Computed values

clean ruthenium (0001) surface, Hf(NO3)4 adsorbed on a full inhibitor layer of (dimethylamino)trimethylsilane (bound by SiMe3(NMe2) → SiC5H14N* + ½ H2; 1.9 per nm²), 1.57 nm² cell / r2SCAN+rVV10 (remark: it binds more strongly between the inhibitors; the adsorbed precursor is ionized, so this holds only at about one per cell) / shortest distance from the molecule's O to an inhibitor's H 2.35 Å / height of the precursor's Hf above the undisturbed layer's top heavy atom 2.1 Å / net Bader charge of the adsorbed molecule -0.55 e
pristine (100) surface of TiN, RuO4 adsorbed on a full inhibitor layer of pivalic acid (bound by tBuCOOH → C5H9O2* + ½ H2; 3.9 per nm²), 1.78 nm² cell / r2SCAN+rVV10 (remark: its electronic state is in doubt; the adsorbed precursor is ionized, so this holds only at about one per cell; the reference layer relaxed to a lower form) / shortest distance from the molecule's O to an inhibitor's H 2.37 Å / height of the precursor's Ru above the undisturbed layer's top heavy atom 2.5 Å / net Bader charge of the adsorbed molecule -0.56 e
clean tungsten (110) surface, Mo(CO)6 adsorbed on a full inhibitor layer of butanal (bound by butanal → C4H7O* + ½ H2; 4.0 per nm²), 1.48 nm² cell / r2SCAN+rVV10 / shortest distance from the molecule's O to an inhibitor's H 2.49 Å / height of the precursor's Mo above the undisturbed layer's top heavy atom 2.1 Å / net Bader charge of the adsorbed molecule -0.03 e
a-SiO2 slab with 4.1 surface OH per nm², tris(acetylacetonato)ruthenium adsorbed on a full inhibitor layer of (dimethylamino)trimethylsilane (bound by SiMe3(NMe2) + H* → SiC3H9* + C2H7N; 2.8 per nm²), 1.45 nm² cell / r2SCAN+rVV10 (remark: crowded by its periodic images; one patch of a glass that a learned potential made; the slab has a lower form) / shortest distance from the molecule's O to an inhibitor's H 2.30 Å / height of the precursor's Ru above the undisturbed layer's top heavy atom 2.6 Å / net Bader charge of the adsorbed molecule 0.00 e